With vdW-DF2, we obtain for tetragonal Al1 C1 Y2 Zn1 (space group P4/mmm) a density of electronic states g(E) within roughly 0.2 eV on either side of the Fermi level of 0.673 states/eV per atom.
Calculations on NbTaMo4 (space group Cmmm) (+4.5% shear strain between [100] and [001]) with HSE06 hybrid DFT yield a density of electronic states g(E) within roughly 0.2 eV on either side of the Fermi level of 0.340 states/eV per atom, an energy relative to the unstrained structure of 16.89 meV/atom and a σ_shear of 7.351 GPa.